formula  space group  case  theory  mean density of states in a window of roughly ±0.2 eV centred on EF [states/eV per atom]
YSn2N3 (yttrium tin nitride)  I4/mmm  -  HSE06  0.253
HfZrTiTeSe5  P1  fixed HfZrTiTeS5 cell  BEEF-vdW  0.245